Calculated properties

Task: estimate the PBE result for W6C5 (space group C2/m).
Answer: density of electronic states g(E) within roughly 0.4 eV on either side of the Fermi level 0.350 states/eV per atom